Calculated properties

MnFe$_{2}$Ni (R$\bar{3}$m) was studied in MACE-MPA-0 (machine-learned potential) (remark: without LO-TO splitting), where its highest zone-center phonon frequency equals 237 cm-1.